tetragonal zirconium iridium germanide Zr$_2$IrGe$_2$ (P4/mbm, tetragonal) by DFT (r2SCAN) -> total DOS at the Fermi energy calculated with SOC 0.62 per eV per atom
Ca2Au4Zn3In (P-4m2) by DFT (r2SCAN) -> modulus of the indium nuclear quadrupole coupling e²Qq/h 137 MHz, highest In NQR frequency 22.8 MHz
rhombohedral BaIr$_6$Ga$_{12}$ intermetallic (R-3m, rhombohedral) by DFT (r2SCAN) -> plasma frequency 3.39 eV, v$_F$,rms 5.15 ×10⁵ m/s, ρλ 24.3 ×10⁻¹⁶ Ω m², lowest plasma frequency ω$_p$ 2.88 eV, ω$_p$,max 3.62 eV, ρλ product along the best axis 22.2 ×10⁻¹⁶ Ω m²
rhombohedral potassium cobalt bromide K$_2$CoBr$_6$ (R-3m, rhombohedral) by r²SCAN+U+rVV10 -> CIE L* 34, redness (a*) -1, CIELAB b* -22, C* value in CIELAB color space 22
monoclinic cobalt iron americium oxide CoFeAm$_2$O$_6$ (P2$_1$/c, monoclinic) by r²SCAN+U -> opposite-spin valence band edge below the VBM 1.66 eV, energy separation between the spin-up and spin-down conduction band minima 0.70 eV
monoclinic sodium calcium thorium selenide Na$_2$CaThSe$_4$ (P2/m, monoclinic) by r²SCAN+rVV10 -> avg. Bader charge (Na) 0.86 e, avg. Bader charge (Ca) 1.50 e, avg. Bader charge (Th) 2.24 e, avg. Bader charge (Se) -1.36 e
tetragonal calcium palladium platinum phosphide Ca$_2$Pd$_2$Pt$_4$P (I4/mmm, tetragonal) by DFT (r2SCAN) -> CIE L* 76, redness (a*) 2, CIELAB b* -2, C* value in CIELAB color space 2
monoclinic calcium palladium silicide Ca$_3$Pd$_4$Si$_2$ (C2/m, monoclinic) by DFT (r2SCAN) -> avg. Bader charge (Ca) 1.40 e, avg. Bader charge (Pd) -1.03 e, avg. Bader charge (Si) -0.04 e